Task: estimate the DFT (LDA) result for polar orthorhombic (Pca21) Hf0.5Zr0.5O2 with Sr on 3.12% of the cation sites and compensating vacancies on 1.56% of the O sites ((001) film at +1% biaxial strain, one quasi-random Zr16Hf15SrO63 cell, uniform polarization reversal with oxygen crossing the cation planes, through Pbcm) (remark: the same calculation in r2SCAN+rVV10 missed its lab check; real films switch at far lower fields).
Answer: forward-switching intrinsic Ec, from the steepest gradient of the energy–polarization path 16.9 MV/cm and backward-switching intrinsic Ec, from the steepest gradient of the energy–polarization path 16.9 MV/cm

Task: estimate the DFT-r2SCAN result for polar orthorhombic (Pca21) Hf0.5Zr0.5O2 with Y on 12.5% of the cation sites and Mo on 6.25% of the cation sites (stress-free, one quasi-random Hf13Zr13Y4Mo2O64 cell, uniform polarization reversal with oxygen crossing the cation planes, through Pbcm) (remark: the same calculation in r2SCAN+rVV10 missed its lab check; real films switch at far lower fields).
Answer: forward-switching intrinsic Ec, from the steepest gradient of the energy–polarization path 18.0 MV/cm and backward-switching intrinsic Ec, from the steepest gradient of the energy–polarization path 18.0 MV/cm

Q: What does r2SCAN+rVV10 give for wurtzite AlN with Mg on 12.5% of the cation sites and Ge on 12.5% of the cation sites (stress-free, one quasi-random Al36Mg6Ge6N48 cell, uniform polarization reversal through the layered hexagonal structure) (remark: this method missed its lab check; real films switch at far lower fields)?
A: The forward-switching intrinsic Ec, from the steepest gradient of the energy–polarization path is 31.5 MV/cm and the backward-switching intrinsic Ec, from the steepest gradient of the energy–polarization path is 31.0 MV/cm.

Q: What does r2SCAN+rVV10 give for (Be, Si)-codoped w-AlN with Be on 4.17% and Si on 4.17% of cation sites (unstressed, one Al44Be2Si2N48 SQS, uniform polarity inversion across the flat-layer hexagonal state) (remark: this method missed its lab check; real films switch at far lower fields)?
A: The forward-switching intrinsic Ec, from the steepest gradient of the energy–polarization path is 32.2 MV/cm and the backward-switching intrinsic Ec, from the steepest gradient of the energy–polarization path is 32.3 MV/cm.

Task: estimate the DFT-PBEsol result for (Li, Si)-codoped w-AlN with Li on 4.17% and Si on 8.33% of cation sites (unstressed, one Al42Si4Li2N48 SQS, uniform polarity inversion across the flat-layer hexagonal state) (remark: the same calculation in r2SCAN+rVV10 missed its lab check; real films switch at far lower fields).
Answer: forward-switching intrinsic Ec, from the steepest gradient of the energy–polarization path 27.5 MV/cm and backward-switching intrinsic Ec, from the steepest gradient of the energy–polarization path 27.7 MV/cm